Compound  Case  Functional  Remark  Log10 of the defect's diffusivity in cm²/s (charge +2, at 100 °C)  Log10 of the defect's diffusivity in cm²/s (charge +2, at 200 °C)  Log10 of the defect's diffusivity in cm²/s (charge +2, at 300 °C)  Log10 of the defect's diffusivity in cm²/s (charge +2, at 400 °C)
V_O defect in amorphous InGaZnO$_{4}$  168-atom supercell, sample 6  HISS + transition-state theory with r2SCAN prefactors  a learned potential made the glass; not checked against measurements; the highest saddle's energy is only estimated  -21.8  -17.7  -15.0  -13.0